Al3Ga5C6 (space group Pm, #6) by PBEsol (remark: doubtful: it relaxed to a cell whose proportions differ from the given one's by over 8%) -> mean electron effective mass 0.24 m_e
MnFePd2Ni4 (space group Pmm2), neutral Pd-on-Fe antisite, 32-atom cell by r²SCAN -> density of states within about 0.4 eV of the Fermi level 0.651 states/eV per atom, spin polarisation near the Fermi level -54.07 %, net spin moment of the cell 39.04 μB, largest spin moment on one atom 3.797 μB
Nb2B3 (space group Cmcm, #63), Ni substitutional on Nb (12-fold site), 25% Ni doping by r²SCAN -> lattice constant a 3.304 Å, lattice constant b 19.18 Å, lattice constant c 3.096 Å, mean distance from the doped site to its 12 nearest neighbours 2.423 Å, change in volume per atom -2.708 %
TaMoS2Se2 (space group P2/m, #10), two-dimensional crystal, 1-layer-thick film by rVV10 -> formation energy -0.8 eV/atom
Pt2Cu3 (space group P42/m), neutral Pt vacancy, 40-atom cell by PBEsol -> density of states within about 0.4 eV of the Fermi level 0.638 states/eV per atom
InAlAsSb(100) surface (space group Pmn2_1, #31), d_slab = 6.5 Å by LDA (remark: doubtful: it includes the strain energy of another functional's geometry) -> surface energy 0.6 J/m2
NbB2 (space group P-3m1, #164), Ge substitutional on Nb, 1 in every 18 substituted by PBEsol -> substitution energy 5.1 eV
TiPd2In (space group P6_3/mmc, #194) by r²SCAN+SOC (remark: doubtful: it includes the strain energy of another functional's geometry) -> formation energy -0.6 eV/atom
V3C (space group Pnma) by r²SCAN -> volume 11 Å³/atom
BaSi2(001) surface (space group P4_332, #212), d_slab = 8.3 Å by sX-LDA (remark: doubtful: the k-mesh, or the interpolation on it, may be too coarse) -> work function 3.3 eV
HgAsP (space group R3m, #160) by mTASK -> calculated band gap 0.9 eV
Pt3ZnPbSb (space group Amm2) by SevenNet-l3i5 (machine-learned potential) -> formation energy -0.3 eV/atom